When an O atom (bonded to 1 In, 1 Ga and 2 Zn; 3.36 Å from the defect) at an O vacancy (charge 0; the missing O was bonded to 2 Ga and 1 Zn; nearest metals Ga at 2.3 Å, Zn at 2.7 Å, Ga at 3.1 Å, Ga at 3.2 Å and Zn at 3.5 Å) in a-InGaZnO₄ is calculated with r2SCAN (remark: such values missed their lab check; a learned potential made the glass; includes a lasting rearrangement of the glass), the ¹⁷O QCC (C_Q) is -1.95 MHz and the electric-field-gradient (EFG) asymmetry η is 0.65. We ran HSE06 on r2SCAN geometries on an O atom (bonded to 3 In and 1 Zn; 2.69 Å from the defect) at interstitial H (charge +1; as a hydroxyl; nearest metals In at 2.5 Å, In at 2.7 Å, In at 2.7 Å, Zn at 2.8 Å and Zn at 2.9 Å) in amorphous In-Zn oxide (In:Zn = 1:1) (remark: such values missed their lab check; a learned potential made the glass; includes a lasting rearrangement of the glass) and found that its ¹⁷O QCC (C_Q) is 2.12 MHz.